First-principles data

r2SCAN+rVV10 run on amorphous InGaZnO4 surface with 6.9 OH groups per nm², loss peak (mostly the symmetric C-H stretch of CH2 bonded to C and Zn) in the infrared difference spectrum (after less before, reacting groups only, field normal to the surface, 20 cm-1 line width) of the step O-H* + O-ZnEt* → (O)2Zn* + C2H6 (earlier: ZnEt2 binds at O-H and loses Et as C2H6), 1.2 nm² cell (remark: such values missed their lab check in r2SCAN+rVV10; one small patch, and a learned potential made the glass; the product may have lower forms) finished: harmonic wavenumber = 3018 cm-1
r2SCAN run on cubic Y2O3, N at the O position next to a vacant Y site (N_{O}–Va_{Y}), charge +4, C1 symmetry, local vibrational mode: the 5th highest of 6, mostly of atoms other than the defect's N (remark: its lab check passed, but had no case like this) finished: isotope shift of the harmonic wavenumber (¹⁵N in place of ¹⁴N at the defect's N) = -1.9 cm-1
rev-vdW-DF2 run on Rh in place of one Cu atom in the top plane of the Cu(100) surface finished: height of Rh above the clean surface's top atoms = 0.07 Å, displacement of Rh from the lattice site = 0.07 Å, distance from Rh to the nearest Cu = 2.56 Å, Bader charge of Rh = -0.34 e, largest displacement of a host atom = 0.05 Å
rev-vdW-DF2//r2SCAN+rVV10 run on a-Si2N2O slab carrying 1.7 NH2, 3.4 OH and 3.4 NH per nm² of surface, etch step (*NH)2(*O)SiF + HF(g) + NH3(g) → (*NH)2SiF2 + *OH + NH3(g) (HF breaking the Si-O back bond, with NH3 as the proton's relay), at the Si that starts bonded to F at 1.59, O at 1.64, N at 1.69 and N at 1.71 Å, whose 1.64 Å bond breaks, 1.18 nm² cell (remark: r2SCAN+rVV10 missed its lab check on barriers; a proton is already shared or passed in the adsorbed state; its edge-sharing tetrahedra may be unusually reactive; one patch of a glass that a learned potential made; one site of one small amorphous model; the surface is metastable, as it has a lower form) finished: activation barrier (from the adsorbed state) = 1.15 eV
HSE06 on r2SCAN+rVV10 geometries run on 1L AlGaTe3 (α-In2Se3 prototype, bottom→top Te-Al-Te-Ga-Te), the polar form is the one with its fourfold metal below, in the reversed form with its fourfold metal above, on the polar form's lattice (remark: not checked against measurements; the polar form is unstable) finished: valence band maximum relative to the vacuum above (at 0.30 of the way from Γ to M) = -4.718 eV, conduction band minimum relative to the vacuum above (at M) = -3.430 eV
rev-vdW-DF2 run on subsurface interstitial N under the Si-terminated hexagonal MoSi2(10-11) surface, the most weakly bound atom of an adsorbed layer of 9.8 N atoms/nm² (7 per cell), with the others left on the surface, most stable site 2.15 to 4.3 Å deep (remark: the layer reconstructs the surface, and other reconstructions may be lower; a whole plane shifted sideways, so it may depend on the slab's size) finished: largest displacement of a host atom (in the cell, from all its N atoms together) = 1.59 Å, strain energy of the host lattice (in the cell, from all its N atoms together) = 6.67 eV
r2SCAN run on an O vacancy near the interface of GeO2 on Ge(001), 2.1 Å into the amorphous GeO2 from interface 1, total charge 0, reaction: Ge-Ge + HF → Ge-F + H-Ge (remark: one path at one site in one model; the reactants have a lower arrangement; not checked against measurements) finished: forward barrier = 2.01 eV, reaction energy (final less initial state) = 0.42 eV
r2SCAN run on WSi2 (I4/mmm), Ga on W's site, rich limits set by the pure elements or spontaneous vacancies, ignoring other compounds (remark: not checked against measurements; may not be converged with the cell's size) finished: solution energy (W-rich, Ga from bulk Ga) = 4.64 eV, solution energy (Si-rich, Ga from bulk Ga) = 3.71 eV
ωB97X-D3(BJ) run on gas-phase ligand exchange Cu(P(CH3)3)(acac) + Si2H6 → CuH(P(CH3)3) + CH3C(O)CHC(CH3)OSiH2SiH3, acac: acetylacetonate finished: Cu-O distance (reacting bond in the first reactant) = 1.99 Å, Cu-O Mayer bond order (reacting bond in the first reactant) = 0.83, Hirshfeld charge on the Cu in the first reactant = 0.29 e, Si-H distance (reacting bond in the second reactant) = 1.49 Å, Si-H Mayer bond order (reacting bond in the second reactant) = 0.95, Hirshfeld charge on the Si at the reaction site in the second reactant = 0.2 e
ωB97M-V//ωB97X-D3(BJ) run on gas-phase ligand exchange SiH3N(CH3)2 + SiH(CH3)3 → SiH4 + Si(CH3)3(N(CH3)2) finished: Eckart tunneling factor at the highest transition state (100 °C) = 1, Eckart tunneling factor at the highest transition state (200 °C) = 1, Eckart tunneling factor at the highest transition state (300 °C) = 1, Eckart tunneling factor at the highest transition state (400 °C) = 1
collision theory for hard spheres 5 Å across run on gas-phase oxidative addition MoCp(CO)(NO) + HBr → MoHCpBr(CO)(NO) (remark: not checked against measurements; no saddle was found, and the real rate may be far lower; may be far slower at low pressure) finished: log10 of an upper bound on the rate constant in cm³ molecule⁻¹ s⁻¹ (100 °C, high-pressure limit) = -9.5, log10 of an upper bound on the rate constant in cm³ molecule⁻¹ s⁻¹ (200 °C, high-pressure limit) = -9.5, log10 of an upper bound on the rate constant in cm³ molecule⁻¹ s⁻¹ (300 °C, high-pressure limit) = -9.4, log10 of an upper bound on the rate constant in cm³ molecule⁻¹ s⁻¹ (400 °C, high-pressure limit) = -9.4
HSE06 run on Sc_ad on free-standing ML 2H-MoSe2 (remark: the same atoms are lower as another defect; not checked against measurements) finished: formation energy when neutral (from hcp Sc) = 2.34 eV
RPBE + a Boltzmann size-effect model run on CaNiIn4 (Cmcm), averaged over orientations, single crystal with fully diffuse surfaces (remark: not checked against measurements; its bulk resistivity comes from a calculation that missed its lab check) finished: thin-film resistivity at 295 K (5 nm thick) = 34.4 μΩ cm, thin-film resistivity at 295 K (10 nm thick) = 26.2 μΩ cm, thin-film resistivity at 295 K (20 nm thick) = 21.8 μΩ cm, thin-film resistivity at 295 K (50 nm thick) = 19.2 μΩ cm
transition-state theory on r2SCAN+rVV10 run on unpassivated clean GaAs(110) surface, reaction AsH3(g) → AsH2* + H* (dissociative adsorption; AsH2 goes to the Ga atom and H to the Sb atom) at two bonded surface atoms (bare Ga and bare Sb), 1.35 nm² cell (remark: this method missed its lab check on barriers) finished: log10 of the rate of crossing the barrier in s⁻¹ (from the gas at 1 Torr, per free site, 400 °C) = -0.8, log10 of the rate of crossing the barrier in s⁻¹ (from the gas at 1 Torr, per free site, 550 °C) = -0.1, log10 of the rate of crossing the barrier in s⁻¹ (from the gas at 1 Torr, per free site, 700 °C) = 0.4, log10 of the rate constant of crossing the barrier in s⁻¹ (from the adsorbed state, 400 °C) = 5.0, log10 of the rate constant of crossing the barrier in s⁻¹ (from the adsorbed state, 550 °C) = 6.5, log10 of the rate constant of crossing the barrier in s⁻¹ (from the adsorbed state, 700 °C) = 7.5
optB88-vdW//rev-vdW-DF2 run on SiF4* → SiF3* + F* step on Mo3Si(110) with Si termination and 14.8 F per nm² preadsorbed, 1.35 nm² cell (remark: the same calculation in rev-vdW-DF2 missed its lab check on clean surfaces' barriers; the layer has a lower arrangement that the search missed; the barrier may be too high, as the path starts above the reactants' lowest state; the surface itself rearranges; counts from the reactant's rearranged layer; the top may be too high, as its layer is in a higher form than the reactant's; may include a further rebuilding of the surface) finished: energy of the transition state relative to the gas-phase reactant = 2.21 eV, energy of the transition state less that on the clean surface, both relative to the gas = 1.84 eV
PBEsol on r2SCAN+rVV10 geometries run on isolated slab with 6 metal-atom layers built from bulk P42/nmc Hf0.5Zr0.5O2 in the (101) orientation, indexed on a 3.6 × 3.6 × 5.2 Å cell, Hf and Zr in alternate planes, with 2 H2O taken up on each face, doped with 1 Ge for Hf per 45 Å² cell, dopants in the second cation layer at the face with the higher vacuum level before doping (remark: not checked against measurements; sensitive to the arrangement of H) finished: change on doping in the vacuum-level step (face with the higher vacuum level before doping minus face with the lower vacuum level before doping) = -0.04 eV
r2SCAN run on monoclinic ZrO2 (P21/c), Cl on O's site next to La on Zr's site, in its lowest form at each charge (remark: the supercell may bias an open shell's anisotropy; unreliable, as a carrier is only weakly bound; not checked against measurements) finished: lowest principal value of the elastic dipole (positive if it expands the crystal) (charge -1, Fermi level at the valence band top) = 12.7 eV, middle principal value of the elastic dipole (positive if it expands the crystal) (charge -1, Fermi level at the valence band top) = 26.3 eV, highest principal value of the elastic dipole (positive if it expands the crystal) (charge -1, Fermi level at the valence band top) = 36.6 eV
ωB97M-V/SMD//B3LYP-D4 run on second transition state in the aqueous cleavage of the Zr-N bond of ZrF3-NHZr(OH)3 (a cluster model of the oxidised surface of a nitride of Zr) by HF with H3O⁺, 3 further explicit waters, etchant at 1 mol/L, its parts already together, a path on which the metal first binds the new group; at this point: Zr-N breaks finished: Zr-N Wiberg bond order (bond to the leaving group) = 0.06, intrinsic atomic orbital charge on the central Zr = 1.92 e, intrinsic atomic orbital charge on the leaving N = -0.94 e
DD-r2SCAN run on ZB InP, In-on-P antisite (In_{P}), in its lowest form at each charge finished: lowest principal value of the elastic dipole (positive if it expands the crystal) (charge -1, Fermi level at the valence band top) = 4.3 eV, middle principal value of the elastic dipole (positive if it expands the crystal) (charge -1, Fermi level at the valence band top) = 10.6 eV, highest principal value of the elastic dipole (positive if it expands the crystal) (charge -1, Fermi level at the valence band top) = 10.6 eV
r2SCAN+rVV10 run on initially bare (100) surface of NbN after N→O exchange of 7.7 per nm², 0.78 nm² cell (remark: a rebuilt layer, which a real surface needn't reach; from a provisional projection) finished: mean ICOHP of the intact back bonds to N before the modification (surface Nb bonded to 1 O of the added atoms) = -3.29 eV, mean ICOHP of the intact back bonds to N after the modification (surface Nb bonded to 1 O of the added atoms) = -3.41 eV
ωB97X-D3(BJ) run on the gas-phase ligand exchange SiHCl3 + Si(CH3)3(N(CH3)2) → SiHCl2N(CH3)2 + SiCl(CH3)3 finished: activation entropy at 298 K and 1 bar (from separated reactants, singlet path) = -223.7 J/(mol K), zero-point contribution to the activation enthalpy (from separated reactants, singlet path) = 13.1 kJ/mol
r2SCAN+rVV10 run on Si(100)-(2×1) with two H atoms per dimer, one at each end, C atom (in C5H7NiO2; bonded to H and 2 C) of the adsorbed product of the step Si-H* + Ni(acac)2 → Si-Ni(acac)* + Hacac, coverage 0.85 per nm² (remark: the product may have lower forms) finished: bond length C-H = 1.08 Å, shortest bond length C-C = 1.39 Å, longest bond length C-C = 1.40 Å, height above the adsorbate-free surface's top heavy atom = 3.6 Å
rev-vdW-DF2 run on F on Al3Ta(110), Al-terminated and precovered with 8.6 F adatoms/nm², 1.4 nm² cell (remark: the surface itself rearranges) finished: net Bader charge on the adsorbate = -0.87 e, work function change on adsorption = 0.29 eV, highest harmonic wavenumber of the adsorbate = 599 cm-1
r2SCAN+rVV10 run on monolayer of NbOI2-type NbOClBr (Cl and Br on alternate bridges, with the metals paired across Cl), uniform polarization reversal at fixed lattice, s is the path length over all atoms (remark: not checked against measurements) finished: polar displacement of the metals along the metal-oxygen chain axis at s = 0.04 Å = 0.11 Å, polar displacement of the metals along the metal-oxygen chain axis at s = 0.09 Å = 0.08 Å, polar displacement of the metals along the metal-oxygen chain axis at s = 0.14 Å = 0.05 Å, polar displacement of the metals along the metal-oxygen chain axis at s = 0.2 Å = 0.01 Å, polar displacement of the metals along the metal-oxygen chain axis at s = 0.25 Å = 0.00 Å
G0W0@ωB97X-D3(BJ)//ωB97X-D3(BJ) run on gaseous In(iPr-fmd)2, name: bis(N,N'-diisopropylformamidinato)indium (remark: not checked against measurements) finished: binding energy of occupied level 25 (counted from the highest, with levels of like energy grouped) = 23.0 eV, binding energy of occupied level 26 (counted from the highest, with levels of like energy grouped) = 23.5 eV, binding energy of occupied level 27 (counted from the highest, with levels of like energy grouped) = 23.6 eV, binding energy of occupied level 28 (counted from the highest, with levels of like energy grouped) = 24.7 eV, binding energy of occupied level 29 (counted from the highest, with levels of like energy grouped) = 26.6 eV, binding energy of occupied level 30 (counted from the highest, with levels of like energy grouped) = 28.7 eV
r2SCAN run on Ce-doped cubic SrTiO3 (Pm-3m) with 6.25% of the Sr sites substituted (1.0×10²¹ cm⁻³), periodic array of neutral dopants, at the undoped r2SCAN lattice, no spin-orbit coupling (remark: not checked against measurements; forms that distort the whole host were lower) finished: Fermi level above the conduction band edge (undoped host with as many electrons in rigid bands) = 0.151 eV, density of states at the Fermi level (undoped host with as many electrons in rigid bands) = 1.3e+22 per eV per cm³
rev-vdW-DF2 run on bare hexagonal La2O3(0001), ordered monolayer of the thiol C8H18S (R-SH → RS* + H*, R = octyl, H* on a surface anion) (remark: not checked against measurements; a small difference, which magnifies errors; at one density or more, includes a rearrangement of the surface) finished: reaction energy per added molecule (on going from 2.99 to 3.74 per nm², negative if favourable) = -3.2 eV, reaction energy per added molecule (on going from 3.74 to 4.99 per nm², negative if favourable) = 0.1 eV
r2SCAN+rVV10 run on an O vacancy with added H near the interface of amorphous Al2O3 on monolayer MoS2, 1.5 Å into the amorphous Al2O3 from interface 1 (remark: one site in one model; not checked against measurements) finished: binding energy (positive if bound) relative to a free H atom (charge +1 before and after) = 3.91 eV
rev-vdW-DF2//r2SCAN+rVV10 run on (01-12) facet of InF3, reaction In* + F* + CF3COOH(g) → In(CF3COO)* + HF(g) at a top In atom (originally bonded to 6 F), 1.17 nm² cell (remark: not checked against measurements) finished: reaction energy of the ligand's uptake = -0.61 eV
PBE0-D3(BJ)//ωB97X-D3(BJ) run on gas-phase abstraction Co(EtCp)2 + OH → Co(cyclo[C(CHCH3)CHCHCHCH])(EtCp) + H2O (remark: the same calculation in ωB97M-V missed its lab check on transition metals' reaction enthalpies) finished: reaction enthalpy at 298 K = -136.9 kJ/mol
r2SCAN+rVV10 with HSE06 band edges run on rock-salt PbSe (Fm-3m), Mn on Pb's site (remark: this method missed its lab check) finished: only stable charge = 0.00 e
HSE06 on r2SCAN+rVV10 geometries run on bilayer of GaSe-type Ga2SSe (S-Ga-Ga-Se from the bottom) in AbbA CaaC stacking, sites lettered from the bottom, anions in capitals (remark: not checked against measurements) finished: theoretical band gap = 2.61 eV